DFT results

HSE06+D3(BJ) run on ZnSb2Se (R3m) finished: calculated VBM–CBM gap = 0.4 eV
PBEsol run on Cs2LiAuF6 (I4/mmm, #139), sheared by +4.5% between the [110] and [001] axes finished: static dielectric constant = 12